Simulation summary

## ZnEt2 adsorbed on GaN(10-10), with one NH2 on each top Ga and one H on each top N, coverage 1.01 per nm², intact
r²SCAN+rVV10 results
surface deformation energy: 0.72 eV
adsorbate strain energy (distortion/interaction analysis): 0.55 eV
interaction energy of the deformed adsorbate and surface: -2.14 eV
nonlocal dispersion contribution to the adsorption energy: -0.47 eV